{"compound": "HoPtSn", "space_group": "P-62m", "method": "DFT-r2SCAN", "remark": "metallic, and in good metals electrons carry most of the heat", "electronic heat conductivity λ_e at 300 K by the Wiedemann–Franz–Lorenz law [W m-1 K-1]": 24, "B/G": 2.02, "longitudinal wave velocity [km s⁻¹]": 4.05, "S-wave velocity V_S [km s⁻¹]": 2.21, "average sound velocity [km s⁻¹]": 2.47, "Debye temperature [K]": 265, "minimal lattice thermal conductivity (k_min) [W m-1 K-1]": 0.61}